Calculated properties

2H-aluminium nitride, (Ti_Al + Si_Al) complex, charge 0, spin 1, about C1 symmetry, nucleus: Al with 4 N at 1.84 to 1.90 Å, 3.16 Å from the atom with the most spin
functional: DD-PBE0 on HSE06 geometries
remark: the isotropic part lacks core polarization
²⁷Al Fermi contact coupling A_iso: 10.7 MHz
²⁷Al anisotropic hyperfine constant b (A∥ = a + 2b): 0.77 MHz

α-aluminium oxide, Sc_Al center, charge +1, spin 1/2, about C1 symmetry, nucleus: Al with 6 O at 1.82 to 2.01 Å, 2.01 Å from the atom with the most spin
functional: DD-PBE0 on HSE06 geometries
remark: the isotropic part lacks core polarization
²⁷Al Fermi contact coupling A_iso: -9.26 MHz
²⁷Al anisotropic hyperfine constant b (A∥ = a + 2b): 0.78 MHz